Within LAK on r2SCAN geometries, an In atom (neighbours O at 2.04, 2.08, 2.08 and 2.09 Å; nearest metal In at 3.12 Å; 2.55 Å from the defect) at interstitial H (charge +1; as a hydroxyl; nearest metals Zn at 2.4 Å, In at 2.6 Å, Ga at 2.6 Å, In at 2.8 Å and In at 2.9 Å) in InGaZnO₄ (amorphous, quench rate = 270 K/ps) (remark: such values missed their lab check, which had only other elements; a learned potential made the glass) is found to have a ¹¹⁵In nuclear quadrupole coupling constant (C_Q) of -246 MHz and an asymmetry parameter of the nuclear quadrupole interaction of 0.50.
An In atom (bonded to 6 O; 3.89 Å from the defect) at an O vacancy (charge +2; the missing O was bonded to 3 In; nearest metals In at 2.1 Å, In at 2.2 Å, In at 2.3 Å, In at 3.2 Å and In at 3.3 Å) in amorphous indium gallium zinc oxide with an atomic ratio of In:Ga:Zn = 3:1:1 was studied in LAK on r2SCAN geometries (remark: such values missed their lab check, which had only other elements; a learned potential made the glass; the sign means little, as η is near 1), where its ¹¹⁵In nuclear quadrupole coupling constant (C_Q) equals -177 MHz.
An In atom (bonded to 7 O; to 5 O without the defect; 3.86 Å from the defect) at interstitial H (charge -1; as H on metal; nearest metals In at 1.8 Å, In at 2.0 Å, Ga at 3.3 Å, Ga at 3.4 Å and Ga at 3.5 Å) in indium gallium oxide (amorphous, 3 In per 1 Ga) was studied in LAK on r2SCAN geometries (remark: such values missed their lab check, which had only other elements; a learned potential made the glass; usually not the lowest form at this charge; includes a lasting rearrangement of the glass), where its ¹¹⁵In nuclear quadrupole coupling constant (C_Q) equals 272 MHz.
Within HSE06 on r2SCAN geometries, an In atom (bonded to 5 O at 2.07 to 2.28 Å) in amorphous indium gallium zinc oxide with an atomic ratio of In:Ga:Zn = 3:1:2 (defect-free, melt-quenched sample 1) (remark: such values missed their lab check, which had only other elements; a learned potential made the glass) is found to have a ¹¹⁵In nuclear quadrupole coupling constant (C_Q) of 99 MHz.
Within DFT-r2SCAN, an In atom (bonded to 4 O and 1 H; to 5 O without the defect; 2.25 Å from the defect) at interstitial H (charge -1; as H on metal; nearest metals Zn at 1.6 Å, In at 2.3 Å, In at 2.5 Å, Zn at 2.8 Å and In at 3.1 Å) in amorphous In-Zn oxide (In:Zn = 1:2) (remark: such values missed their lab check, which had only other elements; a learned potential made the glass; the structure isn't a minimum in HSE06; usually not the lowest form at this charge; includes a lasting rearrangement of the glass; the sign means little, as η is near 1) is found to have a ¹¹⁵In nuclear quadrupole coupling constant (C_Q) of -257 MHz and an asymmetry parameter of the nuclear quadrupole interaction of 0.94.
Within DFT-r2SCAN, an In atom (bonded to 5 O; 2.82 Å from the defect) at an O vacancy holding one H (charge -1; as H on metal; the missing O was bonded to 3 In; nearest metals In at 1.4 Å, In at 1.9 Å, In at 2.3 Å, In at 3.1 Å and In at 3.8 Å) in non-crystalline In₂O₃ (remark: such values missed their lab check, which had only other elements; a learned potential made the glass; metals trap two of the electrons, and in HSE06 such forms are almost never as stable as charge +1) is found to have a ¹¹⁵In nuclear quadrupole coupling constant (C_Q) of 257 MHz and an asymmetry parameter of the nuclear quadrupole interaction of 0.05.
An In atom (bonded to 5 O; 3.26 Å from the defect) at interstitial H (charge -1; as H on metal; nearest metals Zn at 1.7 Å, Zn at 1.8 Å, In at 2.1 Å, In at 3.1 Å and In at 3.3 Å) in amorphous indium gallium zinc oxide with an atomic ratio of In:Ga:Zn = 2:1:1 was studied in DFT-r2SCAN (remark: such values missed their lab check, which had only other elements; a learned potential made the glass; usually not the lowest form at this charge), where its ¹¹⁵In nuclear quadrupole coupling constant (C_Q) equals 341 MHz and its asymmetry parameter of the nuclear quadrupole interaction equals 0.57.
An In atom (bonded to 6 O at 2.05 to 2.27 Å) in amorphous In-Ga-Zn oxide (In:Ga:Zn = 10:1:1) (defect-free, quenched sample 2) was studied in LAK on r2SCAN geometries (remark: such values missed their lab check, which had only other elements; a learned potential made the glass), where its ¹¹⁵In nuclear quadrupole coupling constant (C_Q) equals 105 MHz.
Within LAK on r2SCAN geometries, an In atom (neighbours O at 2.05, 2.06, 2.08 and 2.09 Å; nearest metal In at 3.29 Å; 2.22 Å from the defect) at an O vacancy (charge +2; the missing O was bonded to 3 In and 1 Ga; nearest metals In at 2.2 Å, Ga at 2.3 Å, In at 2.5 Å, In at 2.6 Å and Ga at 3.8 Å) in indium gallium oxide (amorphous, 1 In per 1 Ga) (remark: such values missed their lab check, which had only other elements; a learned potential made the glass) is found to have a ¹¹⁵In nuclear quadrupole coupling constant (C_Q) of 216 MHz and an asymmetry parameter of the nuclear quadrupole interaction of 0.80.
Within LAK on r2SCAN geometries, an In atom (bonded to 6 O at 2.08 to 2.41 Å) in amorphous In-Zn oxide (In:Zn = 1:1) (defect-free, quenched sample 4) (remark: such values missed their lab check, which had only other elements; a learned potential made the glass) is found to have a ¹¹⁵In nuclear quadrupole coupling constant (C_Q) of 243 MHz.
Within LAK on r2SCAN geometries, an In atom (bonded to 5 O; to 6 O without the defect; 3.42 Å from the defect) at interstitial H (charge -1; as a hydroxyl; nearest metals In at 2.6 Å, Ga at 2.7 Å, In at 2.8 Å, In at 2.9 Å and In at 2.9 Å) in amorphous In-Ga-Zn oxide (In:Ga:Zn = 2:2:1) (remark: such values missed their lab check, which had only other elements; a learned potential made the glass; the structure isn't a minimum in HSE06; metals trap two of the electrons, and in HSE06 such forms are almost never as stable as charge +1; includes a lasting rearrangement of the glass) is found to have a ¹¹⁵In nuclear quadrupole coupling constant (C_Q) of -265 MHz.
An In atom (bonded to 6 O; 3.72 Å from the defect) at an O vacancy holding two H (charge +2; as one H on metal and a hydroxyl; the missing O was bonded to 3 In and 1 Ga; nearest metals Ga at 1.8 Å, In at 2.3 Å, In at 2.3 Å, In at 2.3 Å and In at 3.5 Å) in amorphous In-Ga-Zn oxide (In:Ga:Zn = 5:1:3) was studied in LAK on r2SCAN geometries (remark: such values missed their lab check, which had only other elements; a learned potential made the glass), where its ¹¹⁵In nuclear quadrupole coupling constant (C_Q) equals -200 MHz.
Within DFT-r2SCAN, an In atom (with a share of the trapped electrons; neighbours O at 2.14, 2.23 and 2.27 Å; nearest metal In at 2.88 Å; 3.55 Å from the defect) at interstitial H (charge -1; as a hydroxyl; nearest metals Zn at 2.2 Å, In at 2.4 Å, In at 2.6 Å, Ga at 2.7 Å and Zn at 3.2 Å) in amorphous indium gallium zinc oxide with an atomic ratio of In:Ga:Zn = 4:1:1 (remark: such values missed their lab check, which had only other elements; a learned potential made the glass; the structure isn't a minimum in HSE06; metals trap two of the electrons, and in HSE06 such forms are almost never as stable as charge +1; includes a lasting rearrangement of the glass) is found to have a ¹¹⁵In nuclear quadrupole coupling constant (C_Q) of -257 MHz and an asymmetry parameter of the nuclear quadrupole interaction of 0.52.
An In atom (bonded to 5 O; 3.80 Å from the defect) at an O vacancy (charge +2; the missing O was bonded to 4 Zn; nearest metals Zn at 2.4 Å, Zn at 2.5 Å, Zn at 2.5 Å, Zn at 2.6 Å and Zn at 2.8 Å) in indium zinc oxide (amorphous, 1 In per 3 Zn) was studied in LAK on r2SCAN geometries (remark: such values missed their lab check, which had only other elements; a learned potential made the glass), where its ¹¹⁵In nuclear quadrupole coupling constant (C_Q) equals 159 MHz.
Within LAK on r2SCAN geometries, an In atom (bonded to 6 O; 2.71 Å from the defect) at interstitial H (charge +1; as a hydroxyl; nearest metals Zn at 2.2 Å, Zn at 2.4 Å, Zn at 2.5 Å, Ga at 2.5 Å and In at 2.7 Å) in amorphous In-Ga-Zn oxide (In:Ga:Zn = 1:1:2) (remark: such values missed their lab check, which had only other elements; a learned potential made the glass) is found to have a ¹¹⁵In nuclear quadrupole coupling constant (C_Q) of 202 MHz.
Within DFT-r2SCAN, an In atom (bonded to 5 O; 3.64 Å from the defect) at an O vacancy holding one H (charge +1; as H on metal; the missing O was bonded to 4 Zn; nearest metals Zn at 1.9 Å, Zn at 2.0 Å, Zn at 2.0 Å, Zn at 2.8 Å and Zn at 3.1 Å) in indium zinc oxide (amorphous, 1 In per 5 Zn) (remark: such values missed their lab check, which had only other elements; a learned potential made the glass) is found to have a ¹¹⁵In nuclear quadrupole coupling constant (C_Q) of -186 MHz and an asymmetry parameter of the nuclear quadrupole interaction of 0.73.